1. trigonal Sr4ZrTiGe2O12 (P3221, no. 154): r²SCAN magnetic moment per atom 0.0 μB/atom